Simulation summary

formula, symmetry, system, lab value, method, remark, result
MgAg6Cl8, "Fm-3m, cubic", -, -, GFN1-xTB (tight binding), -, softest optical mode frequency at q = 0 (negative if unstable) 23.38 1/cm
Pt3Cd3Al2, "Pmm2, orthorhombic", -, -, MACE-MPA-0 (machine-learned potential), -, formation energy -0.37 eV/atom
HfTiO2S2, "Cmmm, orthorhombic", -, -, MACE-MPA-0 (machine-learned potential), -, softest optical mode frequency at q = 0 (negative if unstable) -237.3 1/cm
MoW3S2Se6, -, sheet, -, PW91, doubtful, electron affinity (EA) 3.64 eV
GaSc4N5, "I4/m, tetragonal", -, -, PBEsol, -, bulk modulus B 212 GPa
Mg3Be3Zn2S8, "C2/m, monoclinic", -, -, MACE-MPA-0+D3(BJ) (machine-learned potential), -, formation energy -0.96 eV/atom
TiTaRu2, "P4/mmm, tetragonal", -, -, PBE, -, mean atomic volume 15.3 A^3/atom
beta-cesium chloride, -, at 6 GPa, "CsCl (CsCl type, Pm-3m) at ambient pressure: electronic permittivity 2.6 (infrared reflectivity oscillator fit); CsCl (Fm-3m) at ambient pressure: refractive index 1.534 (at 589 nm, 6-coordinate polymorph)", PBEsol, -, ε∞ (isotropic average) 2.872; n∞ (orientational average) 1.695; birefringence (ne − no) 0.000
Pb2SnTiO6, Fm-3m, at 6 GPa, -, SevenNet-0+D3(BJ) (machine-learned potential), -, mean atomic volume 12.6 A^3/atom
ZnSnN2 (zinc tin nitride), "Pmc21, orthorhombic", -, -, r2SCAN, -, ρ_calc 6.530 g/cm3; nearest-neighbor distance averaged over all atoms 2.049 Å
InGaSSe, -, "2D sheet, +1.5% biaxial strain in its plane", -, PET-OMat-S+D3(BJ) (machine-learned potential), -, softest optical mode frequency at q = 0 (negative if unstable) 40.85 1/cm
HfTiSe4, "Pc, monoclinic", -, -, PBEsol, -, softest optical mode frequency at q = 0 (negative if unstable) 61.98 1/cm